{"compound": "FeNi2Cu", "space_group": "P4/mmm", "method": "r²SCAN", "free-carrier plasma frequency [eV]": 6.71, "v_F,rms [×10⁵ m/s]": 5.66, "ρλ [×10⁻¹⁶ Ω m²]": 7.05, "minimum unscreened plasma frequency [eV]": 6.11, "highest plasma frequency ω_p in any direction [eV]": 6.99, "resistivity–mean free path product along the best axis [×10⁻¹⁶ Ω m²]": 6.01}
{"compound": "MgCo2Ga2", "space_group": "No. 127", "method": "r²SCAN", "Co 3d PDOS at E_F (states/eV/Co atom)": 0.55, "Ga 4s PDOS at E_F (states/eV/Ga atom)": 0.012, "Ga 4p PDOS at E_F (states/eV/Ga atom)": 0.15}
{"compound": "Ba2YFeO5", "space_group": "No. 36", "method": "r2SCAN+U", "n(O 2p) per atom summed over filled states": 5.2, "centroid of the occupied O 2p PDOS (E_VBM = 0) [eV]": -1.43}
{"compound": "Cs2NiP2S6", "space_group": "No. 14", "method": "r2SCAN+rVV10", "electron effective mass m* [m_e]": 37.00}